Computed values

At the r2SCAN molecular dynamics level, a recoiling Si atom in Si3N4 (β-Si3N4 structure, bonded to 4 N, 182-atom cell at 0 K, kicked about 3° off the line of one of its bonds, towards that neighbour, 3° from pointing at a bonded neighbour, 90° from the c axis, on a line that passes 0.1 Å from the N atom 1.7 Å ahead, one trajectory after a recoil of 22.6 eV) shows a primary knock-on atom (PKA) kinetic energy E_k at a simulation time of 3.61 fs of 16.55 eV, a primary knock-on atom (PKA) kinetic energy E_k at a simulation time of 5.45 fs of 8.56 eV, a primary knock-on atom (PKA) kinetic energy E_k at a simulation time of 7.47 fs of 2.62 eV, a primary knock-on atom (PKA) kinetic energy E_k at a simulation time of 10.97 fs of 0.40 eV, a primary knock-on atom (PKA) kinetic energy E_k at a simulation time of 16.29 fs of 0.12 eV and a primary knock-on atom (PKA) kinetic energy E_k at a simulation time of 24.18 fs of 0.78 eV.

At the rev-vdW-DF2//r2SCAN+rVV10 level, the reaction [C2H3O2]* + Ru(tmm)(CO)3 → [C2H3O2]Ru(tmm)(CO)2* + CO (Ru(tmm)(CO)3 = tricarbonyl(trimethylenemethane)ruthenium) at a full inhibitor layer of acetic acid (bound by AcOH + OH* → C2H3O2* + H2O; 4.5 per nm²), less one molecule per cell, on hydroxylated monoclinic ZrO2(-111), with 4.5 bridging OH per nm² (1.33 nm² cell) (remark: not checked against measurements; an unconfirmed saddle) shows an apparent activation energy relative to the separated reactants of 1.33 eV and an activation energy from the adsorbed state of 2.06 eV.

At the LAK level, As1 Ni1 Rh1 (P4/nmm, tetragonal) (DFT-r2SCAN optimised crystal structure) shows a Sharvin conductance per unit area through the (001) plane of 0.218 ×10¹⁵ S/m², a Sharvin conductance per unit area through the (100) plane of 0.287 ×10¹⁵ S/m², a Sharvin conductance per unit area through the (110) plane of 0.260 ×10¹⁵ S/m², a Sharvin conductance per unit area through the (101) plane of 0.266 ×10¹⁵ S/m² and a Sharvin conductance per unit area through the (111) plane of 0.256 ×10¹⁵ S/m².

At the HSE06 on r2SCAN geometries level, an O atom (bonded to 2 In and 2 Zn; to 2 In and 1 Zn without the defect; 2.48 Å from the defect) at an O vacancy holding one H (charge -1; as H on metal; the missing O was bonded to 1 In, 1 Ga and 1 Zn; nearest metals In at 1.5 Å, Ga at 1.7 Å, Zn at 1.9 Å, Zn at 3.4 Å and Zn at 3.4 Å) in InGaZnO4 (amorphous, low density, 5.24 g/cm³) (remark: such values missed their lab check; a learned potential made the glass; metals trap two of the electrons, and in HSE06 such forms are almost never as stable as charge +1) shows a ¹⁷O C_Q of 3.52 MHz.

According to ωB97M-V//ωB97X-D3(BJ), the gas-phase dissociation Si(iBu)Cl2⁻ → Si(iBu)Cl + Cl⁻ (remark: not checked against measurements) has an energy change on dissociation at 0 K of 2.02 eV.

At the RPBE on rescaled r2SCAN geometries level, argon diffusing interstitially in Al1 Ru1 (Pm-3m, cubic) (remark: not checked against measurements; the small cell strains the interstitial, raising its energy; the small cell strains the saddle, raising its energy; the barrier differs much at the rougher settings that chose the path) shows an E_m (3D diffusion, without ZPE) of 0.20 eV and a ZPE-corrected 3D migration barrier (ZPE from r2SCAN) of 0.19 eV.

At the a collision-limit estimate on ωB97M-V//PBE0-D3(BJ) level, the gas-phase reaction PdI → Pd + I (remark: not checked against measurements) shows a log10 of the upper-bound first-order rate constant (s⁻¹) in the high-pressure limit at 200 °C of -5.2, a log10 of the upper-bound first-order rate constant (s⁻¹) in the high-pressure limit at 300 °C of -1.9 and a log10 of the upper-bound first-order rate constant (s⁻¹) in the high-pressure limit at 400 °C of 0.4.

At the rev-vdW-DF2 level, Ni(CH2CHCH2)Cp adsorbed on Ni/Si-terminated NiSi(111) (remark: this method missed its lab check on binding energies) shows an adsorption free energy in the harmonic approximation at 200 °C and 10 Pa of -0.48 eV, an adsorption free energy in the harmonic approximation at 300 °C and 10 Pa of -0.19 eV and an adsorption free energy in the harmonic approximation at 400 °C and 10 Pa of 0.10 eV.